{"compound": "EuRuRhGe2", "space_group": "I-4m2", "method": "r²SCAN", "volume per atom [Å³ per atom]": 18}
{"compound": "tetragonal ordered NaI0.8Cl0.2", "space_group": "I4/mmm", "method": "r2SCAN+rVV10", "volume per atom [Å³ per atom]": 31}
{"compound": "tetragonal Ba2 Pd1 Pt4 Sb3", "space_group": "P-4m2", "method": "r²SCAN", "volume per atom [Å³ per atom]": 23}
{"compound": "hexagonal Al1 C2 Hf4 Sn1", "space_group": "P-6m2", "method": "r²SCAN", "volume per atom [Å³ per atom]": 17}
{"compound": "orthorhombic Pd1 Zn2", "space_group": "Cmcm", "method": "r²SCAN", "volume per atom [Å³ per atom]": 14}
{"compound": "tetragonal Ag1 Pt3 Zn2", "space_group": "P4/mmm", "method": "r²SCAN", "volume per atom [Å³ per atom]": 15}
{"compound": "RbNi2F6", "space_group": "Fd-3m", "method": "r2SCAN+U", "volume per atom [Å³ per atom]": 14}
{"compound": "orthorhombic Cu2 Ni1 Y1 Zn1", "space_group": "Imm2", "method": "r²SCAN", "volume per atom [Å³ per atom]": 16}
{"compound": "hexagonal Rh3 Sm7", "space_group": "P63mc", "method": "r²SCAN", "volume per atom [Å³ per atom]": 27}
{"compound": "hexagonal Ge2 In3 Ru1 Y3", "space_group": "P-62m", "method": "r²SCAN", "volume per atom [Å³ per atom]": 22}
{"compound": "trigonal Ni1 Zn6 Zr2", "space_group": "P-3m1", "method": "r²SCAN", "volume per atom [Å³ per atom]": 15}
{"compound": "triclinic C7H17Cl2F3N2O4Pt", "space_group": "P-1", "method": "r2SCAN+rVV10", "volume per atom [Å³ per atom]": 10}
{"compound": "Sr16Cu8O23", "space_group": "P-1", "method": "r²SCAN", "volume per atom [Å³ per atom]": 15}
{"compound": "Na3LiSn2O6", "space_group": "C2/m", "method": "r²SCAN", "volume per atom [Å³ per atom]": 12}
{"compound": "triclinic Ga1 Se2 Te1", "space_group": "P1", "method": "r2SCAN+rVV10", "volume per atom [Å³ per atom]": 29}
{"compound": "Ni9InSn2", "space_group": "P4/mmm", "method": "r²SCAN", "volume per atom [Å³ per atom]": 13}